Simulation summary

According to hybrid DFT (HSE06), ZnCd₂Hg₂Te₅ (I-4m2, No. 119) has a calculated direct band gap of 0.88 eV.
At the an optimally tuned hybrid (PBE-based) level, Ga₂Ca₅As₆ (Pbam, No. 55) shows an optimally tuned short-range exact-exchange fraction of 29.2 % and a spread of the Wannier function used for tuning of 3.82 Å².
At the DFT (r2SCAN) level, NiMg₅O₆ (C2/m, No. 12) shows a K_0 of 174 GPa.
At the DFT (r2SCAN) level, the (001) Cu₃Li₂ surface (P-1, No. 2) shows a work function of 3.28 eV.
At the DFT (r2SCAN) level, the (100) surface of Mn2Co21B6 (Fm-3m) shows a surface energy γ of 2.53 J m⁻².
According to an optimally tuned hybrid with spin-orbit coupling, HgAg₂SiSe₄ (I-4, No. 82) has a calculated E_g of 1.58 eV.
At the DFT (r2SCAN) level, VCa₃N₃ (Cmcm, No. 63) shows a shear elastic modulus of 55 GPa and an E of 138 GPa.
According to DFT (r2SCAN), Mo₃B₄ (Immm, No. 71) has a mean atomic volume of 9.6 Å³ per atom.
According to DFT (r2SCAN), Co₁₆Nb₆Si₇ G phase has a shear elastic modulus of 134 GPa and an E of 336 GPa.
According to r2SCAN+rVV10, Zn₂CaP₂ (P-3m1, No. 164) has a shear elastic modulus of 51 GPa and an E of 126 GPa.
According to DFT (r2SCAN), Sc₃Tm₂S₆ (C2/m, No. 12) has a K_0 of 86 GPa.
At the DFT (r2SCAN) level, BaSiP₂ (I-42d, No. 122) shows a shear elastic modulus of 32 GPa and an E of 80 GPa.